When a (010)-oriented As2GaIn2P surface (space group Cm) (4.2 Å film) is calculated with PBE0@PBE, the ionization energy is 5.97 eV.

We ran DFT-PBEsol on a (001)-oriented MgO surface (space group Fm-3m) (6.2 Å film) and found that its ionization energy is 5.19 eV. Experiment gives MgO (Fm-3m) an ionisation energy of 9.1 eV (UPS).

When a two-dimensional crystal of O2PtZn (space group P4/nmm) (3 layers) is calculated with LAK, the ionization energy is 5.92 eV.

When a two-dimensional crystal of 6H-CdI2 (space group P-3m1) (2 layers) is calculated with revPBE+D3(BJ), the ionization energy is 6.26 eV.

We ran HSE06@PBE on the (100) surface of beta-GaAlO3 (space group C2/m) (17.9 Å film) and found that its ionization energy is 8.44 eV.

When a two-dimensional crystal of InSSbTe2 (space group R3m) (1 layer) is calculated with r²SCAN+D3(BJ) (remark: doubtful), the ionization energy is 5.63 eV.

We ran HSE06@PBE on a (110)-oriented fluorite CdF2 surface (7.7 Å film) and found that its ionization energy is 9.19 eV. In the lab, CdF2 (Fm-3m) shows an ionisation energy of 11.7 eV (photoemission threshold, UPS).

We ran PBE+D3 on a two-dimensional crystal of ordered Bi2S1.5Se1.5 (space group C2/m) (2 layers) and found that its ionization energy is 5.78 eV.

We ran RPBE on a sheet of Ga4TeSeS2 (remark: doubtful) and found that its ionization energy is 5.18 eV.

When a (010)-oriented ordered Sn0.5Ge0.5O2 surface (space group Cmmm) (6.6 Å film) is calculated with HSE06@PBE, the ionization energy is 9.07 eV.

When a (010)-oriented AlGa3N2P2 surface (space group Cm) (8.8 Å film) is calculated with HSE06@PBE, the ionization energy is 5.95 eV.

When the (001) surface of rutile SnO2 (space group P42/mnm) (8.0 Å film) is calculated with PBEsol+D3, the ionization energy is 6.40 eV. As measured, SnO2 (P42/mnm) has an ionisation energy of 7.9 eV.

When a two-dimensional crystal of Se8Sn3Zr is calculated with hybrid DFT (HSE06), the ionization energy is 6.63 eV.

When the (010) surface of Sb2SSeTe (space group P21/m) (8.1 Å film) is calculated with DFT-PBE, the ionization energy is 4.89 eV.

We ran DFT-PBE on a (110)-oriented InN5Sc2Y2 surface (space group I4mm) (4.7 Å film) and found that its ionization energy is 2.91 eV.

We ran DFT-PBE on a (11-20)-oriented ilmenite-type LiO3Ta surface (space group R-3) (7.9 Å film) and found that its ionization energy is 6.96 eV.